First-principles data

Compound; System; Theory; Remark; Initial-state O 1s binding-energy shift (relative to its element's mean in the defect-free film) [eV]; Initial-state O 1s binding-energy shift (relative to the same atom without the defect) [eV]
low-density amorphous InGaZnO4 (5.53 g/cm³); "O atom (bonded to 1 In, 1 Ga and 2 Zn; to 1 In and 3 Zn without the defect; 3.56 Å from the defect) at interstitial H (charge -1; as a hydroxyl; nearest metals Zn at 2.4 Å, Zn at 2.6 Å, In at 2.8 Å, Zn at 3.2 Å and In at 3.3 Å)"; r2SCAN; "not checked against measurements; a learned potential made the glass; metals trap two of the electrons, and in HSE06 such forms are almost never as stable as charge +1; without the cell's charged background, about 0.2 eV higher per unit of positive charge; with the core hole its sign may differ"; 0.21; 0.18